| Formula | Space group | Case | Functional | Remark | Result |
|---|---|---|---|---|---|
| Fe11Co2Pt2Ni | Pmm2 | Ga substituting for Fe (site 5 of 7), 1 in 22 | r²SCAN | - | density of states N(E) averaged over approximately EF ± 0.4 eV 0.601 states/eV per atom; spin polarization near EF -53.12 %; net magnetic moment of the simulation cell (spin only) 72.07 μ_B; maximum local spin moment 3.153 μ_B |
| Ga4HgP4Se | R3m, no. 160 | - | HSE06 | - | a-axis length 3.916 Å; lattice constant c 49.27 Å; crystallographic density Dx 5.195 g/cm^3; mean nearest-neighbour distance 2.387 Å; minimum nearest-neighbour distance 2.372 Å |
| Hf4MoGe3 (hafnium molybdenum germanide) | I4/mcm, no. 140 | - | OFR2 | - | density of states N(E) averaged over approximately EF ± 0.4 eV 0.531 states/eV per atom |
| ZrCu2Ga | Fm-3m | - | SevenNet-0 (machine-learned potential) | - | single-crystal elastic constant C11 118.8 GPa; single-crystal elastic constant C12 135.5 GPa; single-crystal elastic constant C44 0.46 GPa |
| ZrTa2C3 | C2/c | neutral Ta-on-Zr antisite, 36-atom cell | HSE06 | - | density of states N(E) averaged over approximately EF ± 0.4 eV 0.241 states/eV per atom |
| KMgSbCl6 | P312 | - | PBEsol+D3(BJ) | doubtful: it relaxed to a cell whose proportions differ from the given one's by over 8% | single-crystal elastic constant C44 8.82 GPa; Poisson's ratio (Hill) 0.392; polycrystalline longitudinal elastic wave velocity vl 3.710 km s⁻¹; aggregate shear-wave velocity VS 1.562 km s⁻¹; ΘD (elastic) 176.4 K |
| Pt2PdGe | Fmmm | Ag substituting for Pt (13-fold site), 1 in 16 | HSE06 | - | density of states N(E) averaged over approximately EF ± 0.4 eV 0.206 states/eV per atom |
| AsBr6KLi2(11-20) surface | R-3, no. 148 | 6.7 Å film | HSE06 | - | ionization potential (IP) 7.47 eV |
| Hf2TaSe6 (hafnium tantalum selenide) | R-3, no. 148 | sheet, 3 layers | v2-sregTM | - | work function φ 5.03 eV |
| Mn-Fe-Al compound MnFeAl | I4mm, no. 107 | - | PET-OMat-S (machine-learned potential) | - | formation energy from the elements -0.22 eV/atom |
| Pd-Cu-In compound Pd2CuIn | P3m1, no. 156 | Li substitutional on Pd (next to 3 In and 9 Pd), 12.5% Li | HSE06 | - | density of states N(E) averaged over approximately EF ± 0.4 eV 0.329 states/eV per atom |
| W2TiSi2C5 | P3m1 | - | HSE06 | - | density of states N(E) averaged over approximately EF ± 0.4 eV 0.312 states/eV per atom |
| Mg-La-Pt compound Mg2LaPt | Cmcm, no. 63 | In substitutional on Mg, 1 in 12 | r²SCAN | - | a-axis length 4.334 Å; unit-cell edge length b 10.43 Å; lattice constant c 8.305 Å; average bond length at the dopant site (12 nearest neighbors) 3.220 Å; relative change in mean atomic volume 0.026 % |
| MgRh2BiO6 (magnesium rhodium bismuth oxide) | R3, no. 146 | C substitutional on O (3-fold site), 1 in 24 | PBEsol | - | substitution energy 4.31 eV |
| Co2Ni3As2 (cobalt nickel arsenide) | Ibam, no. 72 | (110)-oriented surface, 10.0 Å film | PBEsol | - | work function φ 4.70 eV |
| MoNi5 | P-62m | W substituting for Mo, 1 in 6 | r²SCAN | - | a-axis length 4.364 Å; lattice constant c 4.067 Å; average bond length at the dopant site (12 nearest neighbors) 2.522 Å; relative change in mean atomic volume 0.041 % |